Computed values

Crystal  Functional  Distance to the nearest Pt atom (at its lowest site) [Å]  Height above the clean surface's outermost atom (at its lowest site) [Å]  Bader charge (at its lowest site) [e]  Magnitude of its Hirshfeld spin moment (at its lowest site) [μB]  Energy in the hcp hollow less that in the fcc hollow [eV]
a single Cu adatom on Pt(111) under 1.5% of biaxial tension  DFT (PBEsol)  2.46  1.78  0.33  0.00  0.072